DFT results

At the LDA level, Rb2Ag2CdHgSe4 (C222) (remark: doubtful: it includes the strain energy of another functional's geometry) shows a ΔH_mix relative to RbAgHgSe2 (I-4m2) and RbAgCdSe2 (I-4m2) of 0.912 meV/atom.